DFT results

| compound | case | functional | remark | result |
|---|---|---|---|---|
| clean (111) surface of Cu2O | O atom (bonded to H and C; donating an H bond to O) of intact adsorbed hexafluoroacetylacetone (enol), surface coverage 0.81 nm⁻² | r2SCAN+rVV10 | another termination may be more stable; the surface is metastable, as it has a lower form; includes a rearrangement of the slab; at best metastable, as a reacted form is lower | oxygen–hydrogen bond length 1.00 Å; oxygen–carbon bond length 1.37 Å; length of the hydrogen bond donated to oxygen, measured between H and the acceptor 1.61 Å; vertical offset Δz from the highest non-H atom of the pre-adsorption surface 1.6 Å |
| a-HfO2 with OH coverage of 6.7 nm⁻² | surface O atom (bonded to H and 2 Hf, and to Hf of the adsorbate; 1.1 Å below the adsorbate-free surface's top heavy atom) beside the adsorbed product of the step O-Hf(NEtMe)3* + H2O → O-Hf(NEtMe)2(OH)* + HNEtMe (earlier: Hf(NEtMe)4 binds at O-H and loses NEtMe as HNEtMe), surface coverage 0.84 nm⁻² | r2SCAN+rVV10 | one small patch, and a learned potential made the glass; the product may have lower forms | oxygen–hydrogen bond length 0.96 Å; smallest bonded O–Hf distance 2.18 Å; maximum O–Hf bond length 2.32 Å; bond length between surface O and adsorbate Hf 2.39 Å |
| hydroxylated (111) surface of bixbyite-type In2O3 with a bridging OH coverage of 3.4 nm⁻² | surface O atom (bonded to H and 3 In; donating an H bond to F; 0.9 Å below the adsorbate-free surface's top heavy atom) beside reacted HF (split into F (on In) and H (on O)), surface coverage 0.56 nm⁻² | r2SCAN+rVV10 | other products may be lower | oxygen–hydrogen bond length 0.97 Å; smallest bonded O–In distance 2.20 Å; maximum O–In bond length 2.34 Å; length of the hydrogen bond donated to fluorine, measured between H and the acceptor 1.97 Å |
| Si0.5Ge0.5(100) slab with one Si-bound OH and one Ge-bound H per dimer, alternating between the two sides of the row | surface O atom (bonded to H, and to Al of the adsorbate; accepting an H bond from O; 0.9 Å above the adsorbate-free surface's top heavy atom) beside reacted AlEt3 (split into C4H11AlO (with OH from the slab, with no bond to the surface) and C2H5 (on Si)), surface coverage 0.82 nm⁻² | r2SCAN+rVV10 | one random arrangement of the alloy; other products may be lower | oxygen–hydrogen bond length 0.97 Å; bond length between surface O and adsorbate Al 1.73 Å; H···A hydrogen-bond length (accepted from O) 1.63 Å |
| a-Si3N4 surface at coverages of 4.3 nm⁻² for NH2 and 4.3 nm⁻² for NH | O atom (in a molecule with no bond to the surface; bonded to H and C; donating an H bond to N) of intact adsorbed iPrOH, surface coverage 0.86 nm⁻² | r2SCAN+rVV10 | one small patch, and a learned potential made the glass; the surface is metastable, as it has a lower form | oxygen–hydrogen bond length 0.99 Å; oxygen–carbon bond length 1.43 Å; length of the hydrogen bond donated to nitrogen, measured between H and the acceptor 1.92 Å; vertical offset Δz from the highest non-H atom of the pre-adsorption surface -0.3 Å |
| AlN(0001), with three F for every four top Al atoms | O atom (bonded to H and C, and to Al of the surface; donating an H bond to F) of intact adsorbed acetic acid, coverage 1.00 per nm² | r2SCAN+rVV10 | the slab has an unscreened polarization field; a bond of the surface opens | oxygen–hydrogen bond length 1.04 Å; oxygen–carbon bond length 1.37 Å; length of the O-Al bond to the substrate 1.94 Å; length of the hydrogen bond donated to fluorine, measured between H and the acceptor 1.51 Å; vertical offset Δz from the highest non-H atom of the pre-adsorption surface 0.0 Å |